Computed values

- unpassivated clean GaN(10-10) surface, reaction In (adatom) + Ga (top layer) → In (top layer) + Ga (adatom) (incorporation of an adatom), 1.32 nm² simulation cell: r2SCAN+rVV10 mean bond length ⟨d(In–host)⟩ for In in the first surface layer 2.35 Å